[RPBE] diffusive transport of beryllium along the Rh(111)/TiN(111) coincidence interface (TiN terminated by Ti), domain-matched at 16:13 surface unit cells, 13.9° twist, TiN carrying strains of -0.4% and -0.4% (remark: the same calculation in r2SCAN missed its lab check; an idealized interface): energy of substitutional Be above the most favourable Be configuration there = 0.00 eV, energy difference between the Be interstitial or interstitialcy and the most stable state of Be there = 0.90 eV
[LAK ΔSCF on r²SCAN geometries] amorphous indium zinc oxide with an atomic In:Zn ratio of 1:2, random atom, in the absence of defects (remark: not checked against measurements; a learned potential made the glass): O 1s ⟨ΔE_b⟩ over 56 sites (zero at the mean O binding energy of the film without defects) = -0.01 eV, O 1s core-level shift (CLS) from the mean O 1s BE of the defect-free film, minimum across 56 sites = -0.86 eV, maximum ΔE_B(O 1s) over 56 sites, referenced to the mean for O in the defect-free film = 0.48 eV, O 1s XPS BE shift variability between sites (1 SD, n = 56) = 0.28 eV, site-averaged oxygen 1s core-electron binding energy shift (ΔCEBE) for the 4 sites bonded to 2 indium and 1 zinc atoms, relative to the oxygen mean in the defect-free film = -0.15 eV, site-averaged oxygen 1s core-electron binding energy shift (ΔCEBE) for the 17 sites bonded to 2 indium and 2 zinc atoms, relative to the oxygen mean in the defect-free film = -0.08 eV
[r2SCAN] BeO (P63mc, hexagonal), WZ, [0001] tension, other σ_ij = 0: transverse strain ε_⊥ orthogonal to [2-1-10] and the load under an applied tensile strain of 11.2% = -0.9 %, transverse strain ε_⊥ orthogonal to [2-1-10] and the load under an applied tensile strain of 12.5% = -0.9 %
[r²SCAN+rVV10] hydroxylated α-Al2O3(0001) surface bearing 15.3 bridging OH per nm², reaction O-H* + SiMe(NMe2)3 → O-SiMe(NMe2)2* + HNMe2 (first ligand exchange), A_cell = 1.37 nm² (remark: so low a frequency is only rough): transition-state ν_imag (lower bound) = 51 cm⁻¹